* tetragonal In1 Nb1 Rh2 V1 [I4mm]: PET-MAD-S 1.6 (machine-learned potential) energy of mixing from V2Rh2In and Nb2Rh2In in the I4/mmm structure 20.60 meV/atom